Calculated properties

r2SCAN+rVV10 run on FeTaSb7(BF4)7F36 (011) (Pm, no. 6) (remark: perhaps lowered by a distortion) finished: surface energy = 0.19 J/m²